Computed values

MoNiP [Pnma], (110) surface, 9.2 Å film / HSEsol / calculated electronic band gap 0.00 eV [measured: bulk MoNiP (Fe2P type, P-62m): band gap = 0 eV (a metal, no gap)]
orthorhombic Ca<sub>2</sub>In [Pnma] / DFT (PBEsol) / calculated electronic band gap 0.00 eV